Simulation summary

Compound  Space group  System  Method  Remark  Result
Ba-Ni compound BaNi3  #166  (11-20)-oriented surface, 4.1 Å thick film  HISS  -  net spin moment 0.71 μB/atom
Cr-Ni compound Cr3Ni  #223  Au_{Ni}, site fraction 1/8  DFT-HSE06  doubtful: the cells may differ in a second way, such as a distortion that only some of them made, so their differences needn't come from the stated change  density of states N(E) averaged over approximately EF ± 0.4 eV 0.829 states/eV per atom
Pt-Au compound Pt4Au  #87  (100)-oriented surface, 9.4 Å thick film  PET-OMAD-S (machine-learned potential)  -  surface formation energy 1.87 J m-2
inverse Heusler Fe2CoGe  -  Ti_{Ge}, site fraction 1/8  DFT-r2SCAN  doubtful  ΔE_sub -0.56 eV